Simulation summary

HSE06+D3 run on In7GaTe3Se5 (P3m1), ε_biax = +3% in the (0001) plane, all other strains zero finished: calculated band gap = 0.39 eV
PBEsol+U run on Ce2Ir3PdSi4 (P-4m2) finished: volume = 16.9 Å³ per atom